Computed values

DFT-HSE06 predicts that AlOHF2 [No. 12] has a computed least direct gap of 7.33 eV.
DFT-r2SCAN predicts that InPd [No. 225] has a net magnetic moment of 0.00 μB per atom.
r2SCAN+D4 gives IF3 [Pnma] a formation energy of -1.42 eV per atom.
Measurements on ZnTe (F-43m) find a cohesive energy of 2.28 eV per atom (heats of formation). Measurements on ZnTe (sphalerite, F-43m) find a density of 5.68 g/cm³. r2SCAN+rVV10 predicts that ZnTe [No. 63] has a density of 6.60 g/cm³, an energy above competing phases of 271 meV/atom, a cohesive energy of 2.36 eV/atom and a states at Fermi level of 0.26 per eV per atom.